DFT results

1. NH₂NH on NH/Rh(111) at a precoverage of 4.0 NH/nm², 1.01 nm² surface supercell: rev-vdW-DF2 shortest N–Rh bond length between adsorbate and surface 2.08 Å, nitrogen–hydrogen bond length in the adsorbate 1.03 Å, d(N–N) in the adsorbate 1.44 Å